{"formula": "MoBe2", "sg": "Fd-3m", "xc": "GGA-PBEsol", "line resistivity at 8 nm linewidth and 300 K (square cross-section) [micro-ohm cm]": 41.0}
{"formula": "Sc11Tl2B20", "sg": "P-6m2", "xc": "GGA-PBEsol", "line resistivity at 8 nm linewidth and 300 K (square cross-section) [micro-ohm cm]": 17.6}